DFT results

aqueous C3H8NO3⁺ (singlet, protonated at alcohol O, amine N and carboxyl O; ligand, in any protonation state: L-serinate) was studied in ωB97M-V/SMD//B3LYP-D4 with 12 explicit outer waters, where its mean total intrinsic atomic orbital charge on the outer waters equals 0.29 e.

Within transition-state theory on r²SCAN+rVV10, the reaction [C2H3O2]* + Ru(EtCp)(dmpd) → dmpd* + [C2H3O2]Ru(EtCp)* (Ru(EtCp)(dmpd) = (2,4-dimethylpentadienyl)(ethylcyclopentadienyl)ruthenium) at a full inhibitor layer of acetic acid (bound by AcOH + OH* → C2H3O2* + H2O; 3.4 per nm²) on a-SiO2 (4.1 OH/nm²) (1.45 nm² cell, gas at 10 Pa) (remark: not checked against measurements; a higher saddle may lie on the way; crowded by its periodic images; from a constrained structure, not a true saddle; one patch of a glass that a learned potential made; the slab has a lower form; with estimated vibrations) is found to have a log10 of the prefactor of the reaction from the adsorbed state in s⁻¹ (250 °C) of 13.4 and a log10 of the rate constant of the reaction from the adsorbed state in s⁻¹ (250 °C) of -15.2.

Within r²SCAN+rVV10, an isolated slab with 6 metal-atom layers built from bulk ferroelectric Pca21 ZrO2 in the (100) orientation (polar axis c, with 1 H2O taken up on each face per 26 Å² cell) (remark: this method missed its lab check) is found to have a surface energy (mean of both faces, relative to the crystal and free H2O at 0 K) of 0.52 J/m2 and an energy change from the bare film (per H2O taken up, negative if favorable) of -1.999 eV.

Within CCSD(T)//ωB97X-D3(BJ), gaseous PH2F (name: fluorophosphine) (remark: not checked against measurements; the ion is at best metastable) is found to have an adiabatic electron affinity of -0.48 eV and an anion vertical detachment energy of 0.72 eV.

Within DFT (PBEsol), Cl-doped Σ9 (221)[1-10] symmetric tilt grain boundary of fcc Rh (one solute atom per 0.87 nm²) (remark: only its sign in r2SCAN was checked against measurements) is found to have a Rice-Wang change in the work of separation per solute atom (negative if embrittling) (solute at its most stable site on either fracture surface) of -3.85 eV.

Ni3B (space group Pnma) was studied in rev-vdW-DF2 (remark: not checked against measurements), where its harmonic free energy of formation at 200 °C equals -0.276 eV/atom, its harmonic free energy of formation at 300 °C equals -0.278 eV/atom and its harmonic free energy of formation at 400 °C equals -0.280 eV/atom.

Ta_5 cluster on monolayer MoS2 (lowest form found, unreacted with the surface) was studied in rev-vdW-DF2 (remark: the same calculation in r2SCAN+rVV10 missed its lab check; rests on an intact structure that is metastable against reacting with the surface), where its binding energy per atom against isolated adatoms (positive if bound) equals 2.53 eV, its energy to detach one atom as an isolated adatom equals 3.11 eV, its energy per atom relative to the bulk metal equals 2.60 eV and its binding energy per atom against free atoms (positive if bound) equals 5.66 eV.

Within r²SCAN-D4/SMD//B3LYP-D4 with no outer waters, the aqueous equilibrium [Hg(NH3)(H2O)5]²⁺ + NH3 ⇌ [Hg(NH3)2(H2O)3]²⁺ + 2 H2O (remark: the same calculation in ωB97M-V/SMD missed its lab check; the method's mean absolute error on like measurements is 8.8 log units) is found to have a log10 of the binding constant at 25 °C of 12.6.

A N interstitial in ZrAl (space group Cmcm) was studied in RPBE + defect scattering theory (remark: not checked against measurements), where its residual resistivity in the dilute limit (averaged over directions) equals 15.2 μΩ cm per at.%.

Within r²SCAN+rVV10, a surface O atom (bonded to H, In and Zn; donating an H bond to O; 0.5 Å below the surface's top heavy atom) of a-InGaZnO4 (6.9 OH/nm²) (remark: one small patch, and a learned potential made the glass; the surface is metastable, as it has a lower form) is found to have a bond length O-H of 0.97 Å, a bond length O-In of 2.10 Å, a bond length O-Zn of 2.16 Å and a hydrogen-bond length from H to its acceptor (donated to O) of 2.18 Å.

Within DFT (PBEsol), Mo-doped polar orthorhombic (Pca2_1) HfO2 with Mo on 12.5% of the cation sites and compensating vacancies on 6.25% of the cation sites (stress-free, one quasi-random Hf26Mo4O64 cell, uniform polarization reversal with oxygen crossing the cation planes, through Pbcm) (remark: the same calculation in r2SCAN+rVV10 missed its lab check; real films switch at far lower fields) is found to have an intrinsic coercive field from the path's steepest slope (forward) of 23.7 MV/cm and an intrinsic coercive field from the path's steepest slope (backward) of 22.1 MV/cm.

the gas-phase reaction AlH(CH3)F → Al(CH2)F + H2 was studied in RPBE//PBE0-D3(BJ) (remark: the same calculation in ωB97M-V missed its lab check on main-group barriers), where its activation enthalpy at 298 K (one step) equals 283.6 kJ/mol.

the gas-phase dissociative electron attachment e⁻ + WOS → WO⁻ + S was studied in ωB97M-V//ωB97X-D3(BJ) (remark: not checked against measurements; a ground state's spin is unsure; spin-contaminated), where its thermochemical threshold energy at 0 K equals 3.64 eV.

the transition state for the oxidative addition reaction MoCl4 + NH3 → MoH(NH2)Cl4 in the gas phase (singlet path) was studied in ωB97X-D3(BJ), where its magnitude of the imaginary frequency equals 1098 cm-1 and its total Hirshfeld charge on the first reactant's atoms equals -0.06 e.

The reaction [C5H7O2]* + HfCl4 → Cl* + [C5H7O2]HfCl3 at a full inhibitor layer of acetylacetone (enol) (bound by Hacac + NH2* → C5H7O2* + NH3; 3.4 per nm²), less one molecule per cell, on a-Si3N4 with 4.3 NH2/nm² and 4.3 NH/nm² (1.16 nm² cell, gas at 10 Pa) was studied in transition-state theory on ωB97M-V//r²SCAN+rVV10 (remark: not checked against measurements; an unconfirmed saddle; its edge-sharing tetrahedra may be unusually reactive; one patch of a glass that a learned potential made; the separated products may be too high; the slab has a lower form; with estimated vibrations), where its log10 of the net rate per site in s⁻¹, ignoring competing reactions (150 °C) equals -10.8, its log10 of the net rate per site in s⁻¹, ignoring competing reactions (250 °C) equals -6.4 and its log10 of the net rate per site in s⁻¹, ignoring competing reactions (350 °C) equals -5.2.

Within r²SCAN+rVV10, HNEt2 adsorbed on TiN(111), with a full layer of NH in the places of the next N (coverage 1.08 per nm², intact) (remark: not checked against measurements; an idealized termination) is found to have an adsorption energy (negative if bound) of -0.53 eV.

Within LAK on r²SCAN geometries, an O atom (bonded to 4 In at 2.07 to 2.26 Å) in amorphous In2O3 (defect-free, quenched sample 4) (remark: such values missed their lab check; a learned potential made the glass) is found to have a quadrupole coupling C_Q of ¹⁷O of -1.78 MHz.

Within ωB97M-V//ωB97X-D3(BJ), the gas-phase dissociative ionization e⁻ + SiH(OMe)2 → Si(OMe)2 + H⁺ + 2 e⁻ (remark: not checked against measurements) is found to have a thermochemical threshold energy at 0 K of 15.00 eV.

perovskite SrZrO3 ((110) film at 0% biaxial strain, space group P-1, pseudocubic axes a ≤ b, single domain at 0 K and fixed strain) was studied in r²SCAN+rVV10 with PBEsol's Born charges and ε∞ (remark: not checked against measurements), where its permittivity between fields of ±1 MV/cm (normal to the film) equals 35.2, its polarization induced by 1 MV/cm (normal to the film) equals 3.03 μC/cm² and its energy density stored at 1 MV/cm (normal to the film) equals 1.51 J/cm³.

an unsupported (100) slab of rutile SnO2 (space group P42/mnm) containing 6 cation layers (in-plane lattice relaxed, with areas as cut, bare) was studied in LDA on r²SCAN+rVV10 geometries (remark: not checked against measurements), where its surface energy (mean of both faces) equals 1.48 J/m2, its energy relative to the bulk rutile (P42/mnm) phase equals 467.2 meV per cation and its magnitude of the difference between its faces' vacuum levels equals 0.00 eV.

non-polar orthorhombic (Pbcn) HfO2 with Sc on 12.5% of the cation sites and Ta on 12.5% of the cation sites (stress-free, one quasi-random Hf24Sc4Ta4O64 cell) was studied in DFT (LDA) (remark: not checked against measurements), where its shortest edge of the pseudocubic cell equals 4.844 Å, its middle edge of the pseudocubic cell equals 5.135 Å and its longest edge of the pseudocubic cell equals 5.645 Å.

Within harmonic transition-state theory on RPBE//rev-vdW-DF2, CH3CH2OH(a) → CH2CH2OH(a) + H(a) on the Cu(111) facet is found to have a log10 of the backward rate constant in s⁻¹ (300 °C, per site at unit coverages) of 7.0 and a log10 of the reaction probability per collision from the gas (300 °C) of -20.1.

the reaction Al(N(CH3)2)* → Al* + N(CH3)2* on Al/Ir-terminated IrAl(110) was studied in harmonic transition-state theory on rev-vdW-DF2 (remark: this method missed its lab check on barriers), where its log10 of the forward rate constant in s⁻¹ (200 °C) equals -2.2, its log10 of the forward rate constant in s⁻¹ (300 °C) equals 0.2, its log10 of the forward rate constant in s⁻¹ (400 °C) equals 1.8 and its log10 of the backward rate constant in s⁻¹ (300 °C, per site at unit coverages) equals 9.1.

Within LDA on r²SCAN+rVV10 geometries, an isolated slab with 2 metal-atom layers built from bulk ferroelectric Pca21 Hf0.5Zr0.5O2 in the (100) orientation (polar axis c, Hf and Zr in alternate planes, with 2 H2O taken up on each face per 26 Å² cell) (remark: not checked against measurements) is found to have an energy relative to the bulk monoclinic (P21/c) phase and free H2O at 0 K of -341.6 meV per cation and an energy of the crystal that it was cut from relative to the bulk monoclinic (P21/c) phase of 43.3 meV per cation.